DFT results

a layer of adsorbed COD on the Ir(100) slab (1.19 nm² cell, cod: 1,5-cyclooctadiene) was studied in rev-vdW-DF2 (remark: not checked against measurements), where its E_ads per adsorbate at 0.8 nm⁻² (average, negative = bound) equals -2.84 eV, its E_ads per adsorbate at 1.7 nm⁻² (average, negative = bound) equals -2.80 eV and its E_ads per adsorbate at 3.4 nm⁻² (average, negative = bound) equals -2.11 eV.
a layer of adsorbed COD on the Rh(100) slab (1.16 nm² cell, cod: 1,5-cyclooctadiene) was studied in rev-vdW-DF2 (remark: not checked against measurements; lies above a mixture of thinner and denser layers in rev-vdW-DF2), where its E_ads per adsorbate at 2.6 nm⁻² (average, negative = bound) equals -1.87 eV.